Computed values

β-lead monoxide (Pbcm, #57), two-dimensional structure, 1 layer; HSEsol; valence band maximum below the vacuum level: 5.49 eV
Si2GeN4 (P21/m, #11), C incorporated on the N sublattice (site 2 of 4), 1 in 16; PBE+D3; M_tot per cell: 1 Bohr magnetons; maximum spin magnetic moment on a single atom: 0.391 Bohr magnetons
cubic cadmium selenide(110) (F-43m, #216), 8.6 Å film; DFT (PBEsol); computed energy band gap: 1.35 eV [lab value: bulk CdSe (zincblende, F-43m): band gap 1.7 eV (300 K)]
Cd4MgZn3Te8 (I-4m2, #119); DFT (PBEsol); formation energy: -0.43 eV/atom
Ti3Mo3Al2C4 (P3m1, #156); DFT-LDA; density of states N(E) averaged over approximately E_F ± 0.4 eV: 0.417 states/eV per atom
Al5Ga3PAs7 (Cm, #8); HSE06@PBE; computed energy band gap: 1.98 eV
antifluorite diiridium phosphide, neutral P interstitial, 24-atom cell, P-rich; r2SCAN meta-GGA; ΔE_f: 2.49 eV
Zn4Si3GeN8 (P1, #1); PET-MAD-S 1.6 (machine-learned potential); V/N: 10.5 Å³/atom
Mo2VS4Se2 (Cm, #8), two-dimensional structure, 1 layer; DFT (PBE) (remark: doubtful); work function φ: 5.44 eV
Ba3Sr3GaBiO2 (P-4m2, #115); r2SCAN+rVV10; V/N: 29.0 Å³/atom
Zr4Co7Ge6 (Im-3m, #229); DFT (PBE); density of states N(E) averaged over approximately E_F ± 0.4 eV: 0.535 states/eV per atom
In7Bi (P-6m2); DFT (PBEsol); length of lattice vector a: 6.648 Å; c-axis lattice parameter: 5.545 Å